DFT results

We ran r2SCAN on r2SCAN+rVV10 geometries on an N atom (in C2H6N; bonded to 2 C, and to 2 Mo of the surface) of reacted HfCp(NMe2)3 (split into C9H17HfN2 (on Mo and O) and C2H6N (on Mo)) on Mo(110)-(2×1) with 0.5 ML of O in threefold hollow sites (adsorption density 0.89 nm⁻²) (remark: other products may be lower) and found that its Bader atomic charge q(N) in the electronic ground state is -1.19 e, its final-state partial charge on N from Bader analysis, including the charge of the core hole is -1.18 e and its extra electrons in the adsorbate's Bader volumes with the core hole relative to the ground state (overestimate of charge transfer) is 0.62.
When Ag on In's site in bixbyite In2O3 (Ia-3) (on the 24d site with 6 O neighbours at a mean 2.19 Å) is calculated with DFT-HSE06 (remark: less sure for a partly filled d or f shell; the host's gap may be too narrow), the transition level ε(+/0) measured from the VBM is 0.73 eV, the transition level ε(+/0) measured down from the CBM is 1.87 eV, the transition level ε(0/-) measured from the VBM is 1.92 eV and the transition level ε(0/-) measured down from the CBM is 0.69 eV.
We ran HSE06 on r2SCAN+rVV10 geometries on polar orthorhombic (Pca21) Hf0.5Zr0.5O2 with Ce on 6.25% of the cation sites ((111) film at +1% biaxial strain, one quasi-random Hf15Zr15Ce2O64 cell, lowest unconstrained path found for polarization reversal in 32 formula units) (remark: not checked against measurements; its saddle is one of uniform reversal) and found that its ferroelectric switching energy barrier is 44.0 meV per formula unit.
When solid Ti(C5Me5)2(NH2) (molecular crystal, space group P21/c, 4 formula units per primitive cell) is calculated with PBE0-D4//rev-vdW-DF2 (remark: the same calculation in rev-vdW-DF2 missed its lab check on differences between like compounds), the energy of sublimation in the static-lattice approximation is 96.9 kJ mol⁻¹, the sublimation enthalpy at 298 K, estimated as the static lattice energy magnitude minus 2RT is 91.9 kJ mol⁻¹ and the van der Waals (D4) contribution to the static-lattice sublimation energy is 112.0 kJ mol⁻¹.